First-principles data

Q: What does r²SCAN+U give for Ba1 Dy1 Fe4 O7 in P2_1, No. 4?
A: The field gradient Vzz (Ba) is -8.27 ×10²¹ V/m², the field gradient's asymmetry (Ba) is 0.35, the quadrupole coupling size (Ba) is 47.2 MHz and the highest NQR line (Ba) is 24.1 MHz.

Q: What does r²SCAN+rVV10 give for As1 Ge2 La6 Te3 in C2/m, No. 12?
A: The field gradient Vzz (Ge) is 1.19 ×10²¹ V/m², the field gradient's asymmetry (Ge) is 0.18, the quadrupole coupling size (Ge) is 5.64 MHz, the highest NQR line (Ge) is 0.938 MHz, the field gradient Vzz (As) is 1.35 ×10²¹ V/m² and the field gradient's asymmetry (As) is 0.68.

Q: What does r²SCAN give for Sc1 Si1 Zn1 in P6_3/mmc, No. 194?
A: The field gradient Vzz (Sc) is -1.33 ×10²¹ V/m², the field gradient's asymmetry (Sc) is 0.00, the quadrupole coupling size (Sc) is 7.10 MHz, the highest NQR line (Sc) is 1.52 MHz, the field gradient Vzz (Zn) is 4.89 ×10²¹ V/m² and the field gradient's asymmetry (Zn) is 0.00.

Q: What does r²SCAN give for Cu6 Ga1 Zn3 in P2_1/m, No. 11?
A: The field gradient Vzz (Ga) is 0.66 ×10²¹ V/m², the field gradient's asymmetry (Ga) is 0.43, the quadrupole coupling size (Ga) is 2.72 MHz and the highest NQR line (Ga) is 1.40 MHz.

Task: estimate the r²SCAN result for CrPaSe4 in C2/c.
Answer: field gradient Vzz (Cr) -0.90 ×10²¹ V/m², field gradient's asymmetry (Cr) 0.23, quadrupole coupling size (Cr) 3.25 MHz and highest NQR line (Cr) 1.64 MHz

Task: estimate the r²SCAN result for Sr3Ni2P3 in Cmcm.
Answer: field gradient Vzz (Ni) 4.48 ×10²¹ V/m², field gradient's asymmetry (Ni) 0.38, quadrupole coupling size (Ni) 17.5 MHz and highest NQR line (Ni) 8.98 MHz

Q: What does r²SCAN+rVV10 give for Bi1 Cr1 S2 in P2_1/m, No. 11?
A: The field gradient Vzz (Bi) is 70.1 ×10²¹ V/m², the field gradient's asymmetry (Bi) is 0.04, the quadrupole coupling size (Bi) is 715 MHz, the highest NQR line (Bi) is 119 MHz, the field gradient Vzz (Cr) is 0.67 ×10²¹ V/m² and the field gradient's asymmetry (Cr) is 0.26.

Task: estimate the r²SCAN+rVV10 result for C22H22Ag2N8O6S2 in P-1, No. 2.
Answer: field gradient Vzz (Ag) -25.1 ×10²¹ V/m², field gradient's asymmetry (Ag) 0.25, field gradient Vzz (S) 0.59 ×10²¹ V/m², field gradient's asymmetry (S) 0.17, quadrupole coupling size (S) 0.998 MHz and highest NQR line (S) 0.502 MHz

Task: estimate the r²SCAN result for antiperovskite Co3GaN.
Answer: field gradient Vzz (Co) 2.71 ×10²¹ V/m², field gradient's asymmetry (Co) 0.00, quadrupole coupling size (Co) 27.5 MHz, highest NQR line (Co) 5.89 MHz, field gradient Vzz (Ga) 0.00 ×10²¹ V/m² and field gradient Vzz (N) 0.00 ×10²¹ V/m²

Task: estimate the r²SCAN result for Ca1 Sc5 Se6 in C2/m, No. 12.
Answer: field gradient Vzz (Ca) -0.20 ×10²¹ V/m², field gradient's asymmetry (Ca) 0.06, quadrupole coupling size (Ca) 0.198 MHz and highest NQR line (Ca) 0.043 MHz

Task: estimate the r²SCAN result for Fe1 La1 Sn1 in P4/nmm, No. 129.
Answer: field gradient Vzz (La) -2.77 ×10²¹ V/m², field gradient's asymmetry (La) 0.84, quadrupole coupling size (La) 13.8 MHz, highest NQR line (La) 2.74 MHz, field gradient Vzz (Fe) -3.37 ×10²¹ V/m² and field gradient's asymmetry (Fe) 0.63

Q: What does r²SCAN+rVV10 give for AuSnSe2 in R-3m?
A: The field gradient Vzz (Sn) is 1.43 ×10²¹ V/m², the field gradient's asymmetry (Sn) is 0.00, the field gradient Vzz (Se) is 5.27 ×10²¹ V/m² and the field gradient's asymmetry (Se) is 0.00.

Q: What does r²SCAN give for Ag1 O6 Ta1 W1 in R3, No. 146?
A: The field gradient Vzz (W) is 5.38 ×10²¹ V/m² and the field gradient's asymmetry (W) is 0.00.

Task: estimate the r²SCAN+rVV10 result for C9H11Br2NO5 in P-1, No. 2.
Answer: field gradient Vzz (N) -2.46 ×10²¹ V/m², field gradient's asymmetry (N) 0.09, quadrupole coupling size (N) 1.21 MHz and highest NQR line (N) 0.939 MHz

Task: estimate the r²SCAN result for Pd1 Si1 V6 in Pm-3, No. 200.
Answer: field gradient Vzz (V) -1.70 ×10²¹ V/m², field gradient's asymmetry (V) 0.92, quadrupole coupling size (V) 2.14 MHz, highest NQR line (V) 0.417 MHz, field gradient Vzz (Pd) 0.00 ×10²¹ V/m² and field gradient Vzz (Si) 0.00 ×10²¹ V/m²

Task: estimate the r²SCAN result for Mg1 Pt3 Zn2 in P4/mmm, No. 123.
Answer: field gradient Vzz (Mg) -0.77 ×10²¹ V/m², field gradient's asymmetry (Mg) 0.00, quadrupole coupling size (Mg) 3.71 MHz, highest NQR line (Mg) 1.11 MHz, field gradient Vzz (Zn) -1.99 ×10²¹ V/m² and field gradient's asymmetry (Zn) 0.00